DFT results

formula	space group	theory	remark	energy of mixing from As2Te3 and P2Te3 in the R-3m structure [meV/atom]
AsPTe3	P2/m	PBEsol+D3	doubtful: the cell and its end members may not have kept one structure	7.538